Computed values

Q: What does r²SCAN give for Tc replacing Si in alpha-quartz silicon(IV) oxide (space group #154) (net spin 2 μB at charge +1 and 1 μB at charge 0) (remark: the spin is unsure; such values missed their lab check)?
A: The PL band width W(0 K) for electron capture by the +1 state is 0.55 eV and the spectral width of the emission at T = 0 K (h⁺ capture, initial q = 0) is 0.58 eV.

Q: What does PBE0-D3(BJ) on r²SCAN+rVV10 geometries give for the reaction La-O + HBr → La-Br + H-O of one molecule with one La-O bond in a-La2O3 (lowest found in a search over such bonds) (remark: the same calculation in r2SCAN+rVV10 missed its lab check on reaction energies; a learned potential made the glass; the search is unsure in glasses with a metal; the attacked bond doesn't fully break)?
A: The E(product) − E(empty glass) − E(free molecule) is -3.05 eV.

Task: estimate the r²SCAN+rVV10 result for HfO2 in the tetragonal P42/nmc structure with Li replacing 6.25% of the cations, charge-balanced by vacancies on 4.69% of the O sites (stress-free, one quasi-random Hf30Li2O61 cell) (remark: the tetragonal cell is distorted, and is tetragonal only on average).
Answer: ECN of Li 4.3, mean bond length at Li sites 2.043 Å, ECN of Hf 6.7, mean bond length at Hf sites 2.131 Å, ECN of O 3.5 and mean bond length at O sites 2.130 Å

Task: estimate the rev-vdW-DF2 result for adsorbed Si2H6 on iPr-dad-precovered (0.6 nm⁻²) Co/Si-terminated CoSi(100) (1.56 nm² cell, iPr-dad: 1,4-diisopropyl-1,4-diazabutadiene) (remark: it may split as it lands).
Answer: Bader charge on the adsorbate (net) -0.13 e, change in work function due to adsorption 0.30 eV and maximum harmonic vibrational wavenumber of the adsorbate 2057 cm⁻¹

Task: estimate the r²SCAN molecular dynamics result for one impact of a neutral 50 eV Ar atom on (2×1)-reconstructed silicon (100) surface with one hydrogen atom bonded to each dimer atom (incident at 55° from the normal, on a line that passes 1.74 Å from H 1.4 Å above the top and 0.54 Å from H 1.4 Å above the top, slab at 0 K, depths below the host's highest atom, negative above it) (remark: one trajectory, not a mean).
Answer: projectile KE after 26.1 fs 47.51 eV, projectile KE after 30.4 fs 43.09 eV, projectile KE after 38.3 fs 32.47 eV, projectile KE after 55.4 fs 30.46 eV, projectile KE after 87.4 fs 25.58 eV and projectile KE after 134.7 fs 18.37 eV

Task: estimate the HSE06 on r²SCAN geometries result for the recoil ejection of Hf from the surface of reconstructed clean monoclinic HfO2(001) after replacing O with S at a density of 0.9 per nm² (kick along the outward normal to the Hf atom, which has 5 Hf-O and 1 Hf-S bonds to the surface and lies 0.88 Å below the highest atom, 1.06 nm² cell at 0 K) (remark: not checked against measurements).
Answer: neutral Hf removal energy at frozen geometry 23.12 eV

Task: estimate the optB86b-vdW on r²SCAN geometries result for interstitial W in ZrSi2 (space group Cmcm) (remark: not checked against measurements).
Answer: solution energy of W relative to bulk W 2.08 eV

Q: What does binary-encounter-Bethe (BEB) theory on G0W0 levels//ωB97X-D3(BJ) give for gaseous Mo(CO)2(PF3) (name: dicarbonyl(trifluorophosphine)molybdenum) (remark: not checked against measurements)?
A: The total electron-impact ionization cross section at the peak is 18.7 Å² and the incident electron energy at maximum ionization cross section is 88 eV.

Task: estimate the B3LYP-D4/C-PCM result for the intermediate in the aqueous cleavage of the Si-C bond of SiH-CH2 at a corner of the cage Si4(CH2)6, whose other corners bear H (a cluster model of SiC) by F⁻ (3 further explicit waters, etchant at 1 mol/L, associative path; at this point: adduct).
Answer: interatomic distance r(Si-C) for the bond to the departing group 1.996 Å, Si–F bond distance (new bond) 1.928 Å and angle subtended at the central atom by the added group and the leaving group 171 °

Task: estimate the PBEsol result for the Pb impurity on the (111) surface of copper (Cu) (space group #225) (unreconstructed, with the A step (close-packed, with a square microfacet), on the vicinal (557) surface with terraces 12.4 Å wide, one Pb per 7.6 Å of step, with Pb in place of a top-layer Cu atom in the terrace's middle).
Answer: height h above the ideal (unrelaxed) terrace 0.83 Å and minimum Pb-Cu distance 2.70 Å

Q: What does rev-vdW-DF2 give for MoI4 adsorbed on Si-terminated tetragonal MoSi2(112) precovered with 8.1 Cl per nm² (1.24 nm² cell) (remark: this method missed its lab check on clean surfaces; the surface itself rearranges; it may split as it lands; the layer has a lower arrangement that the search missed; may include a further rebuilding of the surface)?
A: The E_ads (negative if bound) is -0.58 eV.

Task: estimate the HSE06+D3(BJ)//r²SCAN+rVV10 result for a 4-atom manganese cluster supported on β-Si3N4(10-10) bearing 4.5 NH2 and 4.5 NH per square nanometre (lowest form found, unreacted with the surface) (remark: the same calculation in r2SCAN+rVV10 missed its lab check; may include a change of the surface itself; its magnetic state differs between methods).
Answer: −E_form per atom of the adsorbed cluster, relative to isolated adatoms (positive = stable) 0.64 eV, average energy per atom needed to remove all atoms of the cluster from the surface to vacuum as free atoms 1.26 eV and ΔE of fission into supported clusters of size 2 and 2 1.62 eV

Q: What does rev-vdW-DF2 give for the reaction CO* → C* + O* on Ni-terminated δ-Ni2Si(100) (axes b < a < c) precovered with 5.7 CO per nm² (1.05 nm² cell)?
A: The C-O separation at the saddle point for the dissociating bond is 1.98 Å, the rigid-slab imaginary frequency at the first-order saddle point, given as a positive number is 246 cm⁻¹, the net Bader charge of the adsorbate at the transition state is -2.11 e and the ZPE(TS) − ZPE(reactant state) is -0.05 eV.

Q: What does binary-encounter-Bethe (BEB) theory on G0W0 levels//ωB97X-D3(BJ) give for gaseous Ir(acac)(CO)2 (name: (acetylacetonato)dicarbonyliridium) (remark: not checked against measurements)?
A: The total electron-impact ionization cross section at the peak is 28.4 Å² and the incident electron energy at maximum ionization cross section is 81 eV.

Q: What does r²SCAN+rVV10//rev-vdW-DF2 give for the reaction TiBr4* → TiBr3* + Br* on Si-terminated C54-TiSi2(111) precovered with 3.7 N(CH3)2 per nm² (1.36 nm² cell) (remark: the same calculation in rev-vdW-DF2 missed its lab check on clean surfaces' barriers; the surface itself rearranges; the layer rearranges into a higher form than its reference, and a lower one may exist; the barrier may be far too high, as the top wasn't joined to the reactant; no saddle, as the path falls straight to the products)?
A: The maximum energy along the proposed reaction path, relative to the gas-phase reactant is 0.55 eV.

Task: estimate the HSE06 on r²SCAN geometries result for AlAs (F-43m) with C on 3.12% of the Al sites (6.8×10²⁰ cm⁻³) (periodic array of neutral dopants, at the undoped r2SCAN lattice, no spin-orbit coupling) (remark: not checked against measurements).
Answer: supercell magnetic moment per dopant atom 1 Bohr magnetons, site-projected magnetic moment of C 0.12 Bohr magnetons and magnetic moment on the neighbours of C 0.18 Bohr magnetons